Simulation summary

formula & system & functional & remark & IR band intensity per simulation cell (electric field along the surface normal) [km/mol] \\
\hline
clean Si(111)-2×2 with adatoms & band of the symmetric Si-H stretch of SiH3 bonded to Si (one mode per cell) at the reacting site after the step Si2H6(g) → Si2H5* + H* (at an adatom and the nearest rest atom (bare Si and bare Si)), 1.5 nm² cell & DFT (PBEsol) & not checked against measurements; the product may have lower forms & 9.2 \\